the Ta3Be2(211) surface [P4/mbm, No. 127] was studied in DFT (r2SCAN), where its E_vac − E_F equals 4.41 eV.